First-principles data

[r2SCAN] SrPt2 (Fd-3m): magnetic moment per atom = 0.00 μB per atom
[VASP (PBEsol with hybrid band edges)] germanium containing 10^17.8 gallium atoms per cm³, grown in a 10^−1 bar hydrogen atmosphere at 600 °C and then heat-treated at 300 °C: log₁₀ of the valence-band hole concentration in cm⁻³ = 17.80, dopant supersaturation = -0.939 eV
[r2SCAN+rVV10] Ga2SnO4Cl2 (C2/m): effective hole mass m_h* along the direction of largest mass = 9.41 m_e, splitting between the top two valence bands at the VBM = 0.31 eV, minimum CB to CB+1 separation ΔE_min around the CBM = 2.92 eV, closest approach in energy of the top valence band to the next lower band around the VBM = 0.03 eV
[HSE06] Al1 Cu2 In1 O4 (C2/c, #15): computed E_g^dir = 2.54 eV
[r2SCAN+rVV10] Al1 Hf1 Pt2 (P6_3/mmc, #194): density = 14.74 g/cm3, ΔE vs. competing phases = -64 meV/atom, atomization energy per atom = 6.88 eV per atom, DOS(E_F) = 0.42 per eV per atom
[r2SCAN+D4] AgOF (P21/c): ΔH_f = -0.58 eV per atom
[r2SCAN] CaMgSn2O6 (R3): volume = 12.0 Å³/atom
[r2SCAN] Li2 O4 W1 (I-42d, #122): self-trapped hole (STH) binding energy = 0.57 eV, hole polaron level above the VBM = 2.19 eV
[r2SCAN+rVV10] B1 N2 Rb3(101) surface (I4/mmm, #139): E_surf = 0.20 J/m2
[r2SCAN+rVV10] half-Heusler YNiBi(100) surface, non-spin-polarized: E_surf = 1.39 J/m2
[r2SCAN] Ag2 C3 Ta2 Ti3 (R3m, #160): density = 9.21 g/cm3, ΔE vs. competing phases = 20 meV/atom, atomization energy per atom = 6.50 eV per atom, DOS(E_F) = 0.49 per eV per atom
[r2SCAN+rVV10] BaInSiH (R-3m), (0001) surface: electron work function = 2.56 eV